DFT results

We ran r2SCAN+rVV10 on a single Cu adatom on one layer of pseudomorphic Au on W(110) (remark: the added element's arrangement is assumed) and found that its adatom–Au bond length (shortest) at the most stable site is 2.49 Å, its adsorption height at the most stable site, measured from the clean surface's topmost atom is 1.75 Å, its QTAIM (Bader) charge at the minimum-energy site is 0.24 e and its adatom local spin magnetic moment, magnitude, by Hirshfeld analysis at the energetically most favorable site is 0.00 μB.
When a surface Ga atom (bonded to 3 N, and to Cl of the adsorbate; 0.1 Å below the adsorbate-free surface's top heavy atom; one of 2 alike) beside the adsorbed product of the step MoO2Cl2 → MoO2Cl* + Cl* on bare, unpassivated (10-10) GaN (θ = 1.01 nm⁻²) is calculated with r2SCAN on r2SCAN+rVV10 geometries (remark: the product may have lower forms), the ground-state partial charge on Ga from Bader analysis is 1.58 e, the final-state Bader charge of Ga, including the core-hole charge is 1.89 e and the highest minus lowest initial-state Ga 2p3/2 core-level shift (CLS) among like atoms is 0.25 eV.